First-principles data

Within r2SCAN ΔSCF, Au on Si's site in alpha-quartz SiO2 (space group P3221) (charge -3, atom: O with 1 Si at 1.54 Å, 2.6 Å from the defect) (remark: such values missed their lab check) is found to have an O 1s core-level shift relative to the perfect crystal of -6.36 eV, an initial-state component of the oxygen 1s XPS chemical shift, referenced to the defect-free host of -5.64 eV and a ΔEB(O 1s) due to final-state effects (vs. the pristine host) of -0.72 eV.

Within PBEsol ΔSCF on HSE06 geometries, an O atom (bonded to 3 Al at 1.81 to 1.85 Å; 2.6 Å from the defect's centre; 5.0 Å into the amorphous Al2O3 from the interface at the Ga face (0001) of GaN) at an O vacancy (charge +2; 3.6 Å into the amorphous Al2O3 from the interface at the Ga face (0001) of GaN) in a stack of (0001) GaN capped with Al2O3 (remark: atoms' shifts narrowly missed their lab check; one small model of the interface; the glass has partly ordered; includes a wider rearrangement of the stack) is found to have an EB − ⟨EB⟩ for O 1s (average taken inside the amorphous Al2O3 without the defect) of 0.84 eV, an initial-state component of the O 1s binding-energy shift, referenced to the average peak position inside the pristine a-Al2O3 of 1.00 eV and a final-state contribution to the O 1s core-level shift relative to the mean line inside defect-free amorphous Al2O3 of -0.16 eV.

Within PBEsol ΔSCF on r2SCAN geometries, an O atom (bonded to 2 Ta at 1.81 to 2.03 Å with an angle of 132°; 3.7 Å into the amorphous Ta2O5 from the electrode's outer plane) in a stack of TiN(001)/a-Ta2O5/TiN(001) stack with 5.2 extra O atoms per nm² (remark: atoms' shifts narrowly missed their lab check; one small model of the interface; the shift's zero is unsure by a few tenths of an eV) is found to have a ΔBE(O 1s) vs. the mean in amorphous Ta2O5 at 3–5.5 Å from the metal of -0.45 eV, an initial-state contribution to the O 1s core-level shift relative to the mean line in the amorphous Ta2O5 at 3 to 5.5 Å from the metal of -0.41 eV and an O 1s binding-energy shift due to final-state effects (reference: average line in amorphous Ta2O5, 3 to 5.5 Å from the metal) of -0.04 eV.

An O atom (bonded to 3 Hf at 1.99 to 2.12 Å; 1.2 Å into the amorphous HfO2 from the interface) in a stack of amorphous HfO2 on an amorphous SiO2 substrate (structural model 2) was studied in HSE06 ΔSCF (remark: atoms' shifts narrowly missed their lab check; one small model of the interface), where its O 1s BE shift (reference: mean peak position inside the amorphous HfO2 film) equals 0.07 eV.

An O atom (of a hydroxyl; neighbours Ga at 2.09 Å (which has 5 O), In at 2.22 Å (6 O), Ga at 2.30 Å (5 O); H at 0.978 Å; 0.98 Å from the defect) at interstitial H (charge -1; as a hydroxyl; nearest metals Ga at 2.5 Å, In at 2.6 Å, Ga at 2.6 Å, In at 2.8 Å and Ga at 2.9 Å) in amorphous InGaO_x (In/Ga = 1/2) was studied in HSE06 ΔSCF on r2SCAN geometries (remark: a learned potential made the glass; metals trap two of the electrons, and in HSE06 such forms are almost never as stable as charge +1; includes a lasting rearrangement of the glass; without the cell's charged background, about 0.2 eV higher per unit of positive charge), where its core-electron binding energy shift ΔCEBE of O 1s from the O mean in the defect-free film equals 0.80 eV.

An O atom (neighbours In at 2.06 Å (which has 5 O), In at 2.06 Å (5 O), In at 2.10 Å (5 O); 3.3 Å from the defect) at an O vacancy (charge 0; the missing O was bonded to 2 In and 1 Ga; nearest metals Ga at 1.6 Å, In at 1.7 Å, In at 2.5 Å, In at 3.5 Å and In at 3.5 Å) in amorphous InGaZnO4 (cooled at 270 K/ps) was studied in HSE06 ΔSCF on r2SCAN geometries (remark: not checked against measurements; a learned potential made the glass), where its core-electron binding energy shift ΔCEBE of O 1s from the O mean in the defect-free film equals -0.46 eV.

Within PBEsol ΔSCF on r2SCAN geometries, N in an interstitial position in HfZrO4 (hafnium zirconium oxide) (space group Pc) (polar orthorhombic phase, Hf and Zr in alternate (001) planes, charge +3, atom: O with 1 N at 1.43 Å, 2 Hf at 2.17 to 2.61 Å and 1 Zr at 2.39 Å, 1.4 Å from the defect) (remark: such values missed their lab check) is found to have an O 1s XPS chemical shift vs. the equivalent site in the defect-free crystal of 3.39 eV and an O 1s BE shift referenced to the mean over O sites in the pristine host of 3.17 eV.

Within PBEsol ΔSCF on HSE06 geometries, an O atom (bonded to 1 Ga at 1.91 Å, 1 Hf at 2.09 Å and 2 In at 2.16 to 2.33 Å; 2.2 Å from the defect's centre; 1.1 Å into the amorphous In3GaZn2O8 from the interface) at an O vacancy (charge +2; 1.6 Å into the amorphous In3GaZn2O8 from the interface) in a stack of amorphous HfO2 on amorphous In3GaZn2O8 (remark: atoms' shifts narrowly missed their lab check; one small model of the interface; includes a wider rearrangement of the stack) is found to have an EB − ⟨EB⟩ for O 1s (average taken inside the amorphous In3GaZn2O8 without the defect) of 0.86 eV, an initial-state component of the O 1s binding-energy shift, referenced to the average peak position inside the pristine a-In3GaZn2O8 of 0.78 eV and a final-state contribution to the O 1s core-level shift relative to the mean line inside defect-free amorphous In3GaZn2O8 of 0.08 eV.